Calculated properties

ordered Cd0.5Zn0.5F2 (Cmmm) by PBE0@PBE → calculated smallest valence-to-conduction band gap at the same k-point 6.195 eV